HSE predicts that CaCl2-type platinic oxide (100) (film thickness 8.9 Å) (remark: doubtful: it includes the strain energy of another functional's geometry) has an E_surf of 2.14 J m⁻².
rigid-ion Morse (force field) predicts that rhombohedral Ge2Mg3O8Zn (R-3m) has a polycrystalline transverse sound velocity of 4.267 km/s and a θD^el of 651.4 K.
HISS predicts that monoclinic Ge5S2SeTe2 (010) (Cm) (film thickness 4.0 Å) has an ionization potential (IP) of 5.54 eV.
mBEEF predicts that trigonal C3Mo2NbW3 (P3m1) has a density of states within about 0.4 eV of the Fermi energy of 0.425 states/eV per atom.